{"compound": "N grain boundary diffusion along the Σ9 (114)[1-10] symmetric tilt boundary in fcc Rh", "method": "DFT (PBEsol)", "remark": "the same calculation in r2SCAN missed its lab check", "E_segr vs the solute in its ground-state site in bulk Rh (<0 = bound) [eV]": -1.08}
{"compound": "hydroxylated monoclinic HfO2(-111), with 2.3 terminal OH and 2.3 bridging OH per nm², then modified (added HF: 0.8 per nm²)", "system": "recoil ejection of F from the surface, kick along the outward normal to the F atom, which has 1 F-Hf bond to the surface and lies 0.16 Å below the highest atom, 1.31 nm² cell at 0 K", "method": "r2SCAN molecular dynamics", "remark": "not checked against measurements; it probably comes clear as an ion, and the cost of making it neutral is counted", "estimated asymptotic outward kinetic energy of F for an initial recoil energy of 8.036 eV [eV]": 0.19}
{"compound": "SiH3CH3 on Si-terminated Mo3Si(110) with 11.1 C atoms per nm² preadsorbed", "system": "1.35 nm² cell", "method": "r2SCAN+rVV10//rev-vdW-DF2", "remark": "the layer has a lower arrangement that the search missed; may include a further rebuilding of the surface; a rough estimate, and no saddle", "energy barrier for the molecule to penetrate the adlayer, relative to the gas phase [eV]": -0.04}
{"compound": "shorted FeCAP made of (001)-oriented Pca21 Hf0.5Zr0.5O2 and (111)-oriented, titanium-terminated TiN electrodes", "system": "8 cation planes thick, ordered alloy, rock-salt TiN strained to fit the film, abrupt single-domain model, polarization counted from cubic fluorite, with Mo in place of the metal of the electrode's first plane at its top interface, polarized away from the top interface", "method": "PBEsol on r2SCAN+rVV10 geometries", "remark": "not checked against measurements; the film became distorted at an interface; the reference film became distorted at an interface", "shift in the top-interface electron SBH from the unmodified interface's [eV]": 0.37}
{"compound": "single Ru atom adsorbed on a pseudomorphic Rh bilayer on Cu(111)", "method": "transition-state theory on RPBE", "remark": "not checked against measurements; the adatom is metastable, as it's lower once it enters or rearranges the surface; the adatom is partly embedded, or the surface buckles under it; probably depends on the cell's size; functionals disagree on its spin; the added element's arrangement is assumed; the prefactor is assumed, and may be tenfold off; only a scale, as the barrier is under 3 kT", "single-path hopping rate in the second most favorable direction at 250 °C [s⁻¹]": 9.1e+11, "single-path hopping rate in the second most favorable direction at 400 °C [s⁻¹]": 2e+12}
{"compound": "wurtzite aluminum nitride", "system": "Be–vacancy defect pair (BeAl–VN), net spin 0 μB at charge 0 and 1 μB at charge -1", "method": "HSE06 hybrid DFT", "remark": "such values missed their lab check", "emission FWHM at 0 K for hole capture in charge state -1 [eV]": 0.54}
{"compound": "Ta-substituted anatase TiO2 (I41/amd) ([Ta] = 9.1×10²⁰ cm⁻³, 3.12% of Ti sites)", "system": "periodic array of neutral dopants, at the undoped r2SCAN lattice, no spin-orbit coupling", "method": "LAK on r2SCAN geometries", "remark": "not checked against measurements", "E_F − E_CBM of the pure host at equal electron concentration with a homogeneous compensating background charge [eV]": 0.308}
{"compound": "an O vacancy near the interface of HfO2 on GaAs(110)", "system": "4.2 Å into the amorphous HfO2 from interface 1, the upper (110) face of GaAs against HfO2, at a site bonded to 4 Hf", "method": "r2SCAN meta-GGA", "remark": "one site in one model; one charge is only metastable; the defect moves or rebonds away from this site; not converged with the cell's size; a lower structure may be missing; the same calculation in HSE06 missed its lab check", "E_t − E_v (+2/+1), GaAs [eV]": 2.38}
{"compound": "aqueous oxidation of the Si-Sb bond of Si(OH)3-SbH2 (a cluster model of antimony-doped silicon) by H2O2", "system": "3 further explicit waters, etchant at 1 mol/L, an alternative to the lowest path found, multistep oxidation", "method": "r2SCAN-D4/SMD//B3LYP-D4", "remark": "this method missed its lab check; rough, as a constrained structure stands in for a saddle", "Δ‡G at 25 °C (greatest increase from the reactants or any preceding local minimum) [kJ mol⁻¹]": 59.3}
{"compound": "Ga_Si near the SiO2/GaN polar-face interfaces", "system": "1.3 Å into the amorphous SiO2 from interface 2, the N face, (000-1), of GaN against SiO2, at a site bonded to 1 N + 3 O", "method": "HISS", "remark": "one site in one model; a metastable level in HSE06; involves a charge at which the stack's own anions bond to each other; the same calculation in HSE06 missed its lab check", "E_t − E_v (+1/0), GaN [eV]": 1.99}
{"compound": "gaseous Si2H5", "system": "name: disilanyl radical", "method": "binary-encounter-Bethe (BEB) theory on G0W0 levels//ωB97X-D3(BJ)", "remark": "this method missed its lab check", "peak value of the total electron ionisation cross-section Q_ion [Å²]": 9.47}
{"compound": "bare Cu2O (111) substrate", "system": "C atom (in C8H21N2Si; bonded to 3 H and C, and to Cu of the surface) of reacted SiH2(NHtBu)2 (split into C8H21N2Si (on Cu and O) and OH (with O from the slab, with no bond to the surface)), coverage 0.81 per nm²", "method": "r2SCAN+rVV10", "remark": "another termination may be more stable; the surface is metastable, as it has a lower form; includes a rearrangement of the slab; other products may be lower", "distance from C to its nearest bonded H neighbour [Å]": 1.09, "C-H bond length (max) [Å]": 1.12, "d(C–C) [Å]": 1.54, "distance from adsorbate C to the bonded surface Cu atom [Å]": 2.30, "vertical distance above the highest heavy atom of the adsorbate-free surface [Å]": 1.4}
{"compound": "low-cristobalite SiO2(101) (single-silanol coverage: 4.9 nm⁻²)", "system": "band of the Si-O stretch of OH bonded to Si (the lower in wavenumber of 2 such; one mode per cell) at the reacting site after the step O-H* + Hf(MeCp)2Me(OMe) → O-Hf(MeCp)2(OMe)* + CH4, 1.6 nm² cell", "method": "rev-vdW-DF2", "remark": "such values missed their lab check in r2SCAN+rVV10; the product may have lower forms", "harm. freq. [cm-1]": 909}
{"compound": "rhombohedral bismuth selenide", "space_group": "R-3m", "system": "interstitial Ni atom (Ni_i)", "method": "HSE06 hybrid DFT", "closest nickel–selenium distance, charge state +2 [Å]": 2.63, "closest nickel–selenium distance, charge state +1 [Å]": 2.39}
{"compound": "a single H adatom on bare MgO(100)", "method": "rev-vdW-DF2", "remark": "not checked against measurements; the program warned about an electronic state", "adatom adsorption energy E_ads (gas-phase atom as zero, negative if bound) [eV]": -0.739}
{"compound": "the aqueous cleavage of the Si-O bond of Si(OSiH3)3-OH (a cluster model of SiO2) by water (helped by H2SO4)", "system": "3 further explicit waters, etchant at 1 mol/L, its parts already together, associative path", "method": "ωB97M-V/C-PCM//B3LYP-D4", "remark": "this method missed its lab check; the change with temperature is unreliable", "common logarithm of the transition-state theory (TST) rate per bond per second with 1 molar pre-associated etchant at 80 °C": 1.0, "common logarithm of the transition-state theory (TST) rate per bond per second with 1 molar pre-associated etchant at 160 °C": 1.5}
{"compound": "a single W adatom on Ag(100)", "method": "DFT (PBEsol)", "remark": "the same calculation in r2SCAN+rVV10 missed its lab check on barriers", "minimum activation energy for surface diffusion by hopping [eV]": 0.803, "surface exchange barrier [eV]": 0.420}
{"compound": "Pd at the Σ7 (321)[-111] symmetric tilt grain boundary in bcc Mo", "system": "substituting on the most compressed Mo site, one solute atom per 0.93 nm²", "method": "r2SCAN meta-GGA", "remark": "this method missed its lab check", "energy change on moving the solute from a substitutional site in bulk Mo to the segregation site [eV]": -1.12}
{"compound": "InGaZnO4", "space_group": "P2/m", "system": "Li on Zn's site next to W on In's site, Ga and Zn ordered in rows, charge 0, spin 1, on the In site with 6 O at a mean 2.19 Å, about C1 symmetry", "method": "PBEsol on HSE06 geometries", "remark": "sensitive to the k-mesh", "total spin population on the Ga atoms [electrons]": 0.03, "total spin population on the In atoms [electrons]": 0.13, "total spin population on the Li atoms [electrons]": 0.00, "total spin population on the O atoms [electrons]": 0.52, "total spin population on the W atoms [electrons]": 1.30, "total spin population on the Zn atoms [electrons]": 0.02}
{"compound": "adsorbate-free cubic-phase TaN(100) with structural distortion", "system": "C atom (bonded to H and 2 C, and to Ta of the surface; C-C 1.36 to 1.47 Å, C-surface Ta 2.85 Å; one of 2 alike) of intact adsorbed MgCp2, coverage 0.65 per nm²", "method": "r2SCAN ΔSCF on r2SCAN+rVV10 geometries", "remark": "its lab check passed, but had no case like this; the thin slab distorts; the surface is metastable, as it has a lower form; partly dissociated, with a bond stretched by over 18%; the slab is probably too thin, so it may be 0.4 eV off", "E_B(C 1s) (E_F = 0, calibrated to one experimental line) [eV]": 284.57}
{"compound": "InN (P63mc) with Se on 1.39% of the N sites (4.5×10²⁰ cm⁻³)", "system": "periodic array of neutral dopants, at the undoped r2SCAN lattice, no spin-orbit coupling", "method": "TASK on r2SCAN geometries", "remark": "not checked against measurements", "E_F − E_CBM of the pure host at equal electron concentration with a homogeneous compensating background charge [eV]": 1.181}
{"compound": "Ba- and Nb-codoped o-ZrO2 (Pca2₁), Ba at 3.12% and Nb at 6.25% of the cation sublattice", "system": "stress-free, one quasi-random Zr29Nb2BaO64 cell, uniform polarization reversal with the polar and spacer layers swapping roles", "method": "HSE06 on r2SCAN+rVV10 geometries", "remark": "not checked against measurements", "polarization switching barrier [meV per formula unit]": 30.5}
{"compound": "wurtzite gallium nitride", "system": "Al–N defect pair (Al_Ga–N_i), charge +3, C3v symmetry, atom: the defect's Al, with 5 N and 3 Ga as neighbours", "method": "r2SCAN meta-GGA", "highest local vibrational mode (LVM) frequency with only this atom allowed to move [cm-1]": 497, "Einstein wavenumber along the intermediate principal axis (all other atoms fixed) [cm-1]": 497, "ν̃_E (softest axis, all other atoms fixed) [cm-1]": 382}
{"compound": "HfO2 (polar orthorhombic Pca2₁) doped with Eu on 6.25% of the cation sublattice and charge-balanced by vacancies on 1.56% of O sites", "system": "stress-free, one quasi-random Hf30Eu2O63 cell, uniform polarization reversal through the tetragonal structure", "method": "r2SCAN+rVV10", "remark": "the tetragonal structure is distorted", "mean displacement of the anion sublattice relative to the cation sublattice [Å]": 0.536, "average effective charge carried by an anion during switching [e]": -1.94}
{"compound": "Se-for-anion substituted P42/nmc ZrO2, 3.12% of the anion sites", "system": "stress-free, Zr32O62Se2 cell", "method": "DFT (PBEsol)", "remark": "the same calculation in r2SCAN+rVV10 missed its lab check; the tetragonal cell is distorted, and is tetragonal only on average; the cell is held, and may deform if free", "tr(ε^S)/3 (static, relative)": 38.6, "minimum principal value of the static relative permittivity tensor at fixed strain": 21.8, "middle eigenvalue of the static dielectric tensor at fixed strain": 44.2, "largest principal static dielectric constant at fixed strain": 49.9}
{"compound": "dinickel silicide", "space_group": "Pnma", "system": "Zr substituting for Ni (ZrNi), the lowest of the inequivalent sites", "method": "r2SCAN meta-GGA", "remark": "not checked against measurements", "solution energy of Zr relative to bulk Zr and bulk Ni [eV]": 1.02}
{"compound": "rhombohedral LaAlO3", "space_group": "R-3c", "system": "Ca on La's site next to F on O's site, in its lowest form at each charge", "method": "HSE06 hybrid DFT", "remark": "not checked against measurements", "charge-state transition level (+1/0) referenced to the VBM [eV]": 0.14}
{"compound": "Hf–N bond breaking by acid (H3O⁺) hydrolysis at an oxidized hafnium nitride surface in water (cluster model: Hf(OH)3-NH2)", "system": "3 further explicit waters, etchant at 1 mol/L, hydrolysis", "method": "ωB97M-V/SMD//B3LYP-D4", "remark": "this method missed its lab check; the metal has fewer neighbors than in many solids, so may react far more easily than its film; the metal may hold too few waters; ωB97M-V's barriers on metals are below measured ones", "gas-phase ΔE_el part of the activation Gibbs energy at 25 °C [kJ mol⁻¹]": 59.3, "implicit-solvent correction to the activation free energy at 25 °C [kJ mol⁻¹]": -18.0, "zero-point component ΔE_ZPE of the Gibbs activation energy at 25 °C [kJ mol⁻¹]": -0.7, "finite-temperature enthalpy correction to the Gibbs free energy barrier (without ZPVE) at 25 °C [kJ mol⁻¹]": -0.9, "activation entropy term −TΔS‡ at 25 °C [kJ mol⁻¹]": 3.2}
{"compound": "a bilayer of WSSe (S-W-Se from the bottom) on WSSe (Se-W-S from the bottom) in AbA BcB stacking", "system": "under a vertical pressure of 1 GPa, sites lettered from the bottom, anions in capitals", "method": "r2SCAN+rVV10", "remark": "not checked against measurements", "areal density of electrons transferred from the bottom to the top layer [×10¹² cm⁻²]": 2.65}
{"compound": "otherwise H-saturated Si(110) surface", "system": "band of the twist of SiH2 bonded to Cl and Ge (one mode per cell) at the reacting site after the step SiH2Cl2(g) → SiH2Cl* + Cl* (at two bonded surface atoms (bare Si and bare Ge)), 1.3 nm² cell", "method": "rev-vdW-DF2", "remark": "not checked against measurements; the product may have lower forms", "infrared intensity per cell for polarization perpendicular to the surface [km/mol]": 1.3}
{"compound": "gaseous GeEtCl2", "system": "name: dichloro(ethyl)germanium", "method": "G0W0@ωB97X-D3(BJ)//ωB97X-D3(BJ)", "remark": "not checked against measurements", "binding energy of occupied level 13 counted down from the HOMO, degenerate levels counted once [eV]": 16.1, "binding energy of occupied level 14 counted down from the HOMO, degenerate levels counted once [eV]": 16.9, "binding energy of occupied level 15 counted down from the HOMO, degenerate levels counted once [eV]": 17.4, "binding energy of occupied level 16 counted down from the HOMO, degenerate levels counted once [eV]": 21.1, "binding energy of occupied level 17 counted down from the HOMO, degenerate levels counted once [eV]": 24.6, "binding energy of occupied level 18 counted down from the HOMO, degenerate levels counted once [eV]": 24.7}
{"compound": "reaction between adsorbed cyclo[C(CH(CH2)(CH3))CHCHC(CH3)CHCH] and adsorbed O that yields adsorbed cyclo[C(C(CH2)(CH3))CHCHC(CH3)CHCH] and OH on Ru(10-15)", "method": "rev-vdW-DF2", "remark": "this method missed its lab check; a lower path, on which other bonds change too, may exist", "energy barrier measured from the isolated adsorbed reactants [eV]": 1.62}